DFT results

Ba$_5$V$_5$O$_{14}$ (space group P-3m1, trigonal) by r2SCAN+rVV10 -> density of states within about 0.4 eV of the Fermi level 0.263 states/eV per atom, spin polarisation near the Fermi level 96.39 %, largest spin moment on one atom 1.749 μB
VSn2 (space group P6222), (0001) surface, 7.3 Å film by GGA-PBEsol -> work function 4.3 eV
cubic perovskite KNiF$_3$ by GGA-PBEsol -> largest spin moment on one atom 1.500 μB [experimental value: ordered moment = 2.2 μB (cubic, for Ni, 4.2 K)]
α-V$_2$O$_5$ (space group Pmmn, orthorhombic), Mn-on-vanadium substitution (Mn$_{V}$), site fraction 1/8 by r²SCAN -> net spin moment of the cell 2 μB
KPF$_6$ (space group R-3, rhombohedral), O-on-F substitution (O$_{F}$), dopant: O, 16.7% by LDA -> net spin moment of the cell 1 μB, largest spin moment on one atom 0.849 μB
Ni$_9$Ga$_3$BC$_2$ (space group P-3m1, trigonal) by r2SCAN+rVV10 (remark: doubtful: it includes the strain energy of another functional's geometry) -> formation energy -0.1 eV/atom
Ti$_3$Mo$_5$ (space group Im-3m, cubic) by r²SCAN -> formation energy -0.1 eV/atom
Rh$_3$Sn(111) surface (space group Pm-3m, cubic), 11.3 Å thin film by SCAN+rVV10 -> density of states within about 0.2 eV of the Fermi level 0.911 states/eV per atom
YInO$_3$ (space group Pnma, orthorhombic) by GGA-PBEsol -> static dielectric constant 37 [experimental value: YInO3 (hexagonal, P63cm): static permittivity = 10 (298 K, impedance analysis)]
Ta5Rh4Pd (space group P4/mmm), (101) surface, 11.2 Å film by vdW-DF3-opt2 -> work function 4.4 eV
Fe$_2$NiTe$_2$ (space group Ibam, orthorhombic), two-dimensional crystal, 1-layer-thick film by HSE06+D3(BJ) (remark: doubtful: it includes the strain energy of another functional's geometry) -> formation energy -0.1 eV/atom
ZrS$_2$ (space group R-3m, rhombohedral), two-dimensional crystal, 2L by rVV10 -> theoretical smallest direct gap 1.659 eV
Ra$_2$ZnBi$_2$ (space group C2/c, monoclinic) by M06-SX -> theoretical widest gap near the Fermi level 0.553 eV, theoretical gap between filled and empty levels 0.553 eV
Zr2WTiTe8 (space group C2/m), sheet, 1 layer by LDA -> density of states within about 0.2 eV of the Fermi level 0.672 states/eV per atom
BaPdCuSb$_2$(100) surface (space group P4/nmm, tetragonal), 4.7 Å thin film by PBEsol+DMFT -> largest lasting moment of a d shell in the paramagnet 0.021 μB, largest instantaneous moment of a d shell 0.687 μB, mass enhancement of the quasiparticles 1.009
MoNi$_2$ (space group I4/mmm, tetragonal) by vdW-DF3-opt1 (remark: without LO-TO splitting) -> highest zone-center phonon 269 cm-1